{"compound": "alpha-germanium telluride", "space_group": "R3m", "system": "biaxial ε_∥ = -0.8%, (11-20) plane", "method": "CHGNet 0.3.0 (machine-learned potential)", "elastic strain energy [meV/atom]": 0.234, "avg. in-plane stress (+ = tension) [GPa]": -0.139}
{"compound": "SnZnSi2O6", "space_group": "C2/c", "system": "biaxial ε_∥ = +1.5%, (100) plane", "method": "CHGNet 0.3.0 (machine-learned potential)", "elastic strain energy [meV/atom]": 1.551, "avg. in-plane stress (+ = tension) [GPa]": 1.085}
{"compound": "TiTaCo6", "space_group": "P4/mmm", "system": "uniaxially strained by -3% along [100]", "method": "SevenNet-0 (machine-learned potential)", "elastic strain energy [meV/atom]": 2.707, "σ (uniaxial, tension positive) [GPa]": -2.283}
{"compound": "Cr2AlAs", "space_group": "P21", "system": "biaxial ε_∥ = +1.5%, (100) plane", "method": "PET-OMat-S (machine-learned potential)", "elastic strain energy [meV/atom]": 4.050, "avg. in-plane stress (+ = tension) [GPa]": 3.158}
{"compound": "MnFePd3Co3", "space_group": "P2/m", "system": "biaxial ε_∥ = +1.5%, (010) plane", "method": "PET-OMat-S (machine-learned potential)", "elastic strain energy [meV/atom]": 1.866, "avg. in-plane stress (+ = tension) [GPa]": 1.445}
{"compound": "SiGe", "space_group": "Pmma", "system": "+1.2% uniaxial strain along [001]", "method": "PBEsol", "elastic strain energy [meV/atom]": 1.032, "σ (uniaxial, tension positive) [GPa]": 1.292}
{"compound": "tungsten disulfide (WS2)", "space_group": "P63/mmc", "system": "biaxial ε_∥ = +1.2%, (0001) plane", "method": "PET-OMat-S+D3(BJ) (machine-learned potential)", "elastic strain energy [meV/atom]": 4.225, "avg. in-plane stress (+ = tension) [GPa]": 3.145}
{"compound": "ordered Si2.5Ge0.5Sb4", "space_group": "Pm", "system": "uniaxially strained by +1% along [100]", "method": "PBEsol", "elastic strain energy [meV/atom]": 0.344, "σ (uniaxial, tension positive) [GPa]": 0.349}
{"compound": "B2 ScRu", "space_group": "Pm-3m", "system": "uniaxially strained by -2.4% along [001]", "method": "MACE-MPA-0 (machine-learned potential)", "elastic strain energy [meV/atom]": 6.892, "σ (uniaxial, tension positive) [GPa]": -5.557}
{"compound": "Cd4Ca4As3PCl4", "space_group": "P-6m2", "system": "+1% biaxial strain in the (0001) plane", "method": "PET-OMAD-S (machine-learned potential)", "elastic strain energy [meV/atom]": 2.148, "avg. in-plane stress (+ = tension) [GPa]": 1.194}
{"compound": "fcc palladium", "system": "biaxial ε_∥ = -1%, (110) plane", "method": "GFN1-xTB (tight binding)", "elastic strain energy [meV/atom]": 0.490, "avg. in-plane stress (+ = tension) [GPa]": -0.700}
{"compound": "TiTaNbC3", "space_group": "I4mm", "system": "uniaxially strained by +1% along [110]", "method": "MACE-MPA-0 (machine-learned potential)", "elastic strain energy [meV/atom]": 2.035, "σ (uniaxial, tension positive) [GPa]": 5.886}
{"compound": "lithium indium oxide (LiInO2)", "space_group": "R-3m", "system": "uniaxially strained by -1.5% along [0001]", "method": "PET-OMAD-S (machine-learned potential)", "elastic strain energy [meV/atom]": 0.968, "σ (uniaxial, tension positive) [GPa]": -1.936}
{"compound": "silica (SiO2)", "space_group": "I-4", "system": "biaxial ε_∥ = +1.5%, (110) plane", "method": "PET-OMAD-S (machine-learned potential)", "elastic strain energy [meV/atom]": 1.143, "avg. in-plane stress (+ = tension) [GPa]": 0.764}
{"compound": "inverse spinel cadmium indate", "space_group": "Imma", "system": "biaxial ε_∥ = +1.5%, (001) plane", "method": "MACE-MPA-0 (machine-learned potential)", "elastic strain energy [meV/atom]": 2.620, "avg. in-plane stress (+ = tension) [GPa]": 1.913}
{"compound": "Ge4SSe2Te", "space_group": "Pm", "system": "uniaxially strained by +0.75% along [100]", "method": "r2SCAN+rVV10", "elastic strain energy [meV/atom]": 0.061, "σ (uniaxial, tension positive) [GPa]": 0.180}
{"compound": "marcasite-type RuP2", "space_group": "Pnnm", "system": "+1.5% biaxial strain in the (100) plane", "method": "CHGNet 0.3.0 (machine-learned potential)", "remark": "doubtful: it relaxed to a cell whose proportions differ from the given one's by over 8%", "elastic strain energy [meV/atom]": 0.883, "avg. in-plane stress (+ = tension) [GPa]": 0.654}
{"compound": "Al2NP", "space_group": "P-4m2", "system": "+0.8% biaxial strain in the (110) plane", "method": "PBE", "elastic strain energy [meV/atom]": 1.148, "avg. in-plane stress (+ = tension) [GPa]": 1.489}
{"compound": "MgZnGe2O6", "space_group": "R3", "system": "uniaxially strained by -2.4% along [11-20]", "method": "rigid-ion Morse (force field)", "elastic strain energy [meV/atom]": 5.429, "σ (uniaxial, tension positive) [GPa]": -7.359}
{"compound": "aluminum antimonide (AlSb)", "space_group": "F-43m", "system": "biaxial ε_∥ = +3%, (111) plane", "method": "MACE-MPA-0 (machine-learned potential)", "elastic strain energy [meV/atom]": 16.86, "avg. in-plane stress (+ = tension) [GPa]": 2.853}
{"compound": "Pt2HgTe3", "space_group": "P-3m1", "system": "-3% biaxial strain in the (0001) plane", "method": "MACE-MPA-0 (machine-learned potential)", "elastic strain energy [meV/atom]": 13.62, "avg. in-plane stress (+ = tension) [GPa]": -2.627}
{"compound": "stannite Cu2HgGeS4", "space_group": "I-42m", "system": "+0.75% biaxial strain in the (001) plane", "method": "r2SCAN", "elastic strain energy [meV/atom]": 0.576, "avg. in-plane stress (+ = tension) [GPa]": 0.616}
{"compound": "Ga2AlP3", "space_group": "P3m1", "system": "+0.5% biaxial strain in the (11-20) plane", "method": "MACE-MPA-0 (machine-learned potential)", "elastic strain energy [meV/atom]": 0.532, "avg. in-plane stress (+ = tension) [GPa]": 0.815}
{"compound": "CsCl-type cobalt monosilicide", "system": "+3.6% (111) biaxial strain, out-of-plane dimension fixed", "method": "PET-OMat-S (machine-learned potential)", "elastic strain energy [meV/atom]": 35.51, "avg. in-plane stress (+ = tension) [GPa]": 13.45}